crystal & symmetry & functional & average volume per atom [Å³ per atom] \\
\hline
In₂PSb & P4̄m2 & vdW-DF3-opt2 & 24.5 \\
lithium cobalt carbide (LiCo₃C) & Pm3̄m & SevenNet-l3i5 (machine-learned potential) & 10.4 \\